DFT results

orthorhombic SnGe2SiO8 (Imm2); r²SCAN; hole mass (harmonic mean over directions): 1.408 m_e; energy relative to the Cmmm order: 6.929 meV/atom
In2GaAlS6 (P-6m2), at 1 GPa; HSE06@PBE; theoretical smallest direct gap: 1.401 eV